DFT results

## amorphous In-Zn oxide (In:Zn = 1:2), O atom (bonded to 2 In and 2 Zn; 2.80 Å from the defect) at an O vacancy holding one H (charge +1; as H on metal; the missing O was bonded to 3 In and 2 Zn; nearest metals Zn at 1.9 Å, In at 2.1 Å, In at 2.5 Å, In at 2.7 Å and Zn at 2.7 Å)
HSE06 on r²SCAN geometries results
remark: such values missed their lab check; a learned potential made the glass
quadrupole coupling C_Q of ¹⁷O: -2.20 MHz

## amorphous ternary oxide containing gallium and zinc in a mole ratio of 1 to 5, O atom (bonded to 1 Ga and 3 Zn at 1.89 to 2.11 Å), defect-free, melt-quenched sample 3
DFT (r2SCAN) results
remark: such values missed their lab check; a learned potential made the glass
quadrupole coupling C_Q of ¹⁷O: -2.78 MHz
field-gradient asymmetry η: 0.62